DFT results

Q: What does DFT (PBEsol) give for tetragonal Pd4Pt4Ag (space group #139)?
A: The bulk modulus is 228 GPa.

Task: estimate the PET-OMAD-S (machine-learned potential) result for orthorhombic Al2B3N4As (space group #44).
Answer: bulk modulus 223 GPa

Task: estimate the DFT (r2SCAN) result for cubic TiFeCoGa (space group #216).
Answer: bulk modulus 212 GPa

Task: estimate the DFT (PBEsol) result for tetragonal SrHfIr2Al (space group #119).
Answer: bulk modulus 125 GPa

Q: What does DFT (PBEsol) give for tetragonal AuCuIn2Te4 (space group #121)?
A: The bulk modulus is 51 GPa.

Q: What does PET-MAD-S 1.6 (machine-learned potential) give for Pt7Sn (space group Fm-3m)?
A: The bulk modulus is 233 GPa.

Q: What does N12 give for monoclinic Cu2ZnGeS3Te (space group #8)?
A: The bulk modulus is 71 GPa.

Q: What does DFT (r2SCAN) give for tetragonal GaB2N2P (space group #119)?
A: The bulk modulus is 216 GPa.